Calculated properties

With r2SCAN+U, we obtain for Zr2TiO3 in P-62m, No. 189 a calculated Eg of 0.2 eV. With DFT-r2SCAN, we obtain for KGaO2 (potassium metagallate) in I-42d, No. 122 a calculated Eg of 3.8 eV. Calculations on IrPdPt in P4/nmm, No. 129 with r2SCAN+rVV10 yield a calculated Eg of 0.0 eV. With r2SCANh, we obtain for Ti4Ta2O13 in C2/c, No. 15 a calculated Eg of 3.4 eV.